| crystal | case | method | remark | ¹⁷O NMR quadrupolar coupling parameter C_Q [MHz] |
|---|---|---|---|---|
| InGaZnO4 (amorphous) | O atom (bonded to 1 In, 2 Ga and 1 Zn; 2.70 Å from the defect) at an O vacancy holding two H (charge 0; as two H on metals; the missing O was bonded to 1 In, 1 Ga and 1 Zn; nearest metals Ga at 1.9 Å, Zn at 2.3 Å, In at 2.5 Å, Ga at 2.8 Å and Ga at 3.1 Å) | LAK on r²SCAN geometries | such values missed their lab check; a learned potential made the glass; includes a lasting rearrangement of the glass | 3.01 |